DFT results

formula, system, functional, remark, result
C2/m β-Ga2O3 with 5.56% F-for-O substitution (3.2×10²¹ dopants per cm³), "periodic array of neutral dopants, site beside 3 Ga (1 of them tetrahedral), at the undoped r2SCAN lattice, site symmetry m", DFT (r2SCAN), "not checked against measurements; another form is close in energy, and other methods may prefer it", average distance from F to its nearest neighbors 2.077 Å; minimum nearest-neighbour distance of F 1.935 Å; d_max(F–NN) 2.148 Å; displacement Δr of F relative to the host lattice site 0.12 Å; ⟨d_NN⟩ of the replaced atom in the pure host 1.909 Å; mean linear strain ε_lin if the fixed-cell constraint were released 0.762 %
In2O3 (Ia-3) with F on 4.17% of the O sites (1.9×10²¹ cm⁻³), "periodic array of neutral dopants, at the undoped r2SCAN lattice, site symmetry 1", DFT (r2SCAN), not checked against measurements, average distance from F to its nearest neighbors 2.324 Å; minimum nearest-neighbour distance of F 2.218 Å; d_max(F–NN) 2.443 Å; displacement Δr of F relative to the host lattice site 0.11 Å; ⟨d_NN⟩ of the replaced atom in the pure host 2.188 Å